DFT results

formula & space group & method & result \\
\hline
Cu$_{4}$Pd$_{4}$La$_{3}$ & Immm, #71 & r²SCAN & optical absorption per unit volume of a small spherical particle in water between 400 and 700 nm 17 μm²/μm³; optical absorption per unit volume of a small spherical particle in water between 700 and 1350 nm 6.1 μm²/μm³ \\
Rb2WBr4Cl2 & C2/m & r2SCAN+U+rVV10 & unsigned quadrupole coupling constant (QCC) of Cl 22.0 MHz; highest nuclear quadrupole resonance frequency of chlorine 11.4 MHz \\
Ga$_{2}$AgYb & Pnma, #62 & r²SCAN & heat of formation -0.51 eV atom⁻¹ \\
Y6AuTe2 & Pnma & r2SCAN+rVV10 & N(E$_{F}$) including spin-orbit coupling 0.64 per eV per atom \\